When hexagonal BaIn₃ (space group P6₃/mmc) is calculated with r²SCAN, the stiffness matrix element C11 is 36.2 GPa, the stiffness matrix element C12 is 25.2 GPa, the stiffness matrix element C13 is 23.2 GPa, the stiffness matrix element C33 is 60.3 GPa and the stiffness matrix element C44 is 15.4 GPa.
When KPbMoF6 (space group P-31c) is calculated with r²SCAN+U, the heat of formation is -2.76 eV per atom.